Simulation summary

* Sr<sub>2</sub>AgSb [R-3m]: rMS-RPBEl formation energy -0.68 eV per atom
* Sn<sub>3</sub>Ge<sub>2</sub>C [I-4m2]: rev-vdW-DF2 formation energy 0.53 eV per atom
* Al<sub>2</sub>GaP<sub>3</sub> [R3]: SCAN (remark: doubtful: it includes the strain energy of another functional's geometry) formation energy -0.64 eV per atom
* W<sub>6</sub>Al<sub>2</sub>GaC<sub>3</sub> [Cm]: r²SCAN formation energy 0.04 eV per atom
* ZrVSi2O7 [C2]: GGA-PBEsol formation energy -2.77 eV per atom
* YPt<sub>2</sub>Zn [I4/mmm]: LDA formation energy -0.87 eV per atom
* Mg3Au4Zn [P4/mmm]: GGA-PBEsol formation energy -0.51 eV per atom
* V<sub>2</sub>CSb [P6<sub>3</sub>/mmc]: LDA (remark: doubtful: it includes the strain energy of another functional's geometry) formation energy -0.36 eV per atom
* HfNb<sub>3</sub>CN<sub>3</sub> [P3m1]: HSE (remark: doubtful: it includes the strain energy of another functional's geometry) formation energy -1.20 eV per atom
* Ba<sub>2</sub>PtO<sub>4</sub> [Cmmm]: r²SCAN (remark: doubtful: two programs disagree under PBEsol) formation energy -1.93 eV per atom
* Hf<sub>3</sub>ScTi<sub>4</sub>P<sub>4</sub> [I4mm]: HSE formation energy -1.24 eV per atom
* Mg<sub>5</sub>ZnO<sub>6</sub> [P-4m2]: SevenNet-l3i5 (machine-learned potential) formation energy -2.37 eV per atom
* Sr2ScAgO4 [P4/mmm]: MS2 (remark: doubtful: it includes the strain energy of another functional's geometry) formation energy -2.50 eV per atom
* CdZnSi<sub>2</sub>Sb<sub>2</sub>P<sub>2</sub> [C2]: r²SCAN formation energy -0.10 eV per atom
* Ag<sub>2</sub>GeTe<sub>3</sub> [Imm2]: PET-OMat-S (machine-learned potential) formation energy -0.09 eV per atom
* Al<sub>2</sub>Ge [P6<sub>3</sub>/mmc]: SCAN+rVV10 formation energy 0.19 eV per atom
* Ag<sub>2</sub>B [Immm]: RPA@r2SCAN formation energy 0.88 eV per atom
* TaRhAu<sub>2</sub> [P4/mmm]: TM formation energy 0.03 eV per atom
* In<sub>6</sub>Al<sub>2</sub>P<sub>5</sub>As<sub>3</sub> [Cm]: PET-OMat-S (machine-learned potential) formation energy -0.30 eV per atom
* PtP<sub>2</sub> [C2/c]: LDA (remark: doubtful: it includes the strain energy of another functional's geometry) formation energy -0.64 eV per atom
* LiScAuIn [F-43m]: GGA-PBEsol formation energy -0.66 eV per atom
* RbYS<sub>2</sub> [P-3m1]: WC formation energy -1.90 eV per atom
* LuHTeSe [Pm]: vdW-DF-cx formation energy -0.94 eV per atom
* LaYSe<sub>3</sub> [Fdd2]: SOGGA11 formation energy -2.01 eV per atom
* Ga<sub>2</sub>BiSbS<sub>8</sub> [Cmmm]: HSE formation energy -0.05 eV per atom
* LaZrPt<sub>2</sub>Ge<sub>2</sub> [P-3m1]: SevenNet-l3i5 (machine-learned potential) formation energy -1.04 eV per atom
* BaLaPd<sub>6</sub>Au<sub>4</sub> [Immm]: GGA-PBEsol formation energy -0.53 eV per atom
* MgZn<sub>2</sub>Ga<sub>2</sub>O<sub>6</sub> [R3m]: GGA-PBEsol formation energy -1.86 eV per atom
* Au2ZnSnTe4 [I-42m]: HSE (remark: doubtful: it includes the strain energy of another functional's geometry) formation energy -0.24 eV per atom
* NaKS [F-43m]: r²SCAN formation energy -1.20 eV per atom
* MoCdInF<sub>6</sub> [P312]: MS-PBEl formation energy -1.98 eV per atom
* Ga<sub>4</sub>BAs<sub>3</sub>Sb<sub>2</sub> [R3m]: GGA-PBEsol formation energy 0.01 eV per atom